Simulation summary

alpha-cristobalite SiO$_2$ (101) surface carrying 4.9 × 10¹⁴ single silanols/cm², band of the Si-O stretch of O bonded to Si and Zr (one mode per cell) at the reacting site before the step Zr-O-H* + Hf(NMe2)4 → Zr-O-Hf(NMe2)3* + HNMe2 (earlier: ZrCl4 binds at O-H and loses Cl as HCl, then H2O replaces the grafted group's Cl with OH, releasing HCl (three times)), in-plane cell area of 1.6 nm² by rev-vdW-DF2 => mean bond length ⟨r⟩ of the stretching bonds 1.622 angstrom
dimerized Si(100) slab (2×1 reconstruction, one terminal H per dimer atom), band of the antisymmetric C-H stretch of CH3 bonded to C (4 modes per cell) at the reacting site after the step Si-H* + Hf(MeCp)2Me(OMe) → Si-Hf(MeCp)2(OMe)* + CH4, in-plane cell area of 1.2 nm² by rev-vdW-DF2 (remark: the product may have lower forms) => mean bond length ⟨r⟩ of the stretching bonds 1.102 angstrom
(0001) surface of β-Si$_3$N$_4$ bearing 6.0 NH$_2$ and 6.0 NH per square nanometer, band of the C-C stretch of CH2 bonded to C and Ru (mixed with the C-C stretch of CH3 bonded to C; the lower in wavenumber of 2 such; one mode per cell) at the reacting site after the step Ru(dmbd)(CO)3 → Ru(dmbd)(CO)2* + CO (dmbd = 2,3-dimethylbutadiene), in-plane cell area of 1.5 nm² by r2SCAN+rVV10 (remark: the product may have lower forms) => mean bond length ⟨r⟩ of the stretching bonds 1.445 angstrom, Cartesian force constant of the bonded pair projected onto the bond axis 26.1 eV/Å², contrib. of named motion to band 52 %
amorphous InGaZnO4 with 6.9 OH per nm², band of the O-H stretch of weakly hydrogen-bonded OH bonded to two Zn (one mode per cell) at the reacting site after the step O-H* + TiCl4 → O-TiCl3* + HCl, 1.2 nm² cell by DFT-PBEsol (remark: one small patch, and a learned potential made the glass; the product may have lower forms) => mean bond length ⟨r⟩ of the stretching bonds 0.976 angstrom
clean Ir(111), band of the symmetric Mo-O stretch of O bonded to Ir and Mo (one mode per cell) at the reacting site after the step MoO2Cl2 → MoO2Cl* + Cl*, in-plane cell area of 1.0 nm² by r2SCAN+rVV10 (remark: the product may have lower forms) => mean bond length ⟨r⟩ of the stretching bonds 1.768 angstrom, Cartesian force constant of the bonded pair projected onto the bond axis 30.5 eV/Å²
clean Rh(111), band of the C-H stretch of CH3 bonded to N (the higher in wavenumber of 2 such; 2 modes per cell) at the reacting site before the step NMe2* + H* → HNMe2 (earlier: HNMe2 dissociates at a bond to H), in-plane cell area of 1.0 nm² by DFT-PBEsol => mean bond length ⟨r⟩ of the stretching bonds 1.109 angstrom
OH-terminated amorphous HfO$_2$ (6.7 OH nm⁻²), band of the Hf-Cl stretch of Cl bonded to Hf (the lower in wavenumber of 2 such; one mode per cell) at the reacting site after the step O-HfCl3* + H2O → O-HfCl2(OH)* + HCl (earlier: HfCl4 binds at O-H and loses Cl as HCl), in-plane cell area of 1.2 nm² by r2SCAN+rVV10 (remark: one small patch, and a learned potential made the glass; the product may have lower forms) => mean bond length ⟨r⟩ of the stretching bonds 2.427 angstrom, Cartesian force constant of the bonded pair projected onto the bond axis 8.7 eV/Å²
surface-hydroxylated α-Al$_2$O$_3$(0001) with bridge-bonded OH at an areal density of 15.3 nm⁻², band of the Al-O stretch of OH bonded to two Al (one mode per cell) at the reacting site after the step O-H* + SiMe2(NMe2)2 → O-SiMe2(NMe2)* + HNMe2, in-plane cell area of 1.4 nm² by r2SCAN+rVV10 (remark: the product may have lower forms) => mean bond length ⟨r⟩ of the stretching bonds 1.812 angstrom, Cartesian force constant of the bonded pair projected onto the bond axis 11.2 eV/Å²
clean Ru(0001), band of the antisymmetric Ru-B stretch of B bonded to three Ru (the lower in wavenumber of 2 such; one mode per cell) at the reacting site after the step BH3 → BH2* + H*, in-plane cell area of 1.0 nm² by r2SCAN+rVV10 (remark: the product may have lower forms) => mean bond length ⟨r⟩ of the stretching bonds 2.093 angstrom, Cartesian force constant of the bonded pair projected onto the bond axis 6.6 eV/Å²
Ge(001)-2×1 surface without adsorbates, band of the Ge-H stretch of GeH bonded to B and two Ge (one mode per cell) at the reacting site after the step BH3(g) → BH2* + H* (at the two atoms of one dimer (bare Ge and bare Ge)), in-plane cell area of 2.6 nm² by rev-vdW-DF2 (remark: other bonds also changed, which the equation doesn't show; the product may have lower forms) => mean bond length ⟨r⟩ of the stretching bonds 1.571 angstrom